Cs2NaSmCl6 [Fm-3m], at 6 GPa | r2SCAN | mean atomic volume 26.7 Å3/atom